When monoclinic Fe6 Mn6 Zr1 in No. 8 is calculated with DFT (r2SCAN), the shortest Fe–Fe distance is 2.35 Å, the shortest Mn–Mn distance is 2.45 Å, the nearest-neighbour Mn–Fe distance is 2.48 Å and the nearest-neighbour Zr–Mn distance is 2.91 Å.
When the 119Sn Mössbauer spectrum of In7Ga2Sn2 in C2/m is calculated with DFT (r2SCAN), the tin isomer shift referenced to SnO₂ or CaSnO₃ is 2.72 mm/s, the Sn Mössbauer ΔE_Q is -0.46 mm/s, the V_zz at the Sn nucleus is 5.50 ×10²¹ V/m² and the η of the EFG at Sn is 0.04.
When orthorhombic O1 P1 Y1 in No. 62 is calculated with DFT (r2SCAN) (remark: metallic, and in good metals electrons carry most of the heat), the bulk modulus divided by modulus of rigidity is 1.31, the longitudinal sound velocity is 7.20 km s⁻¹, the transverse acoustic velocity is 4.43 km s⁻¹, the Debye velocity is 4.89 km s⁻¹, the Debye temperature is 596 K and the minimum phonon thermal conductivity is 1.5 W/(m·K).
When Rh2SnP in P21/c is calculated with DFT (r2SCAN), the nearest-neighbour Rh–P distance is 2.32 Å and the nearest-neighbour Rh–Sn distance is 2.63 Å.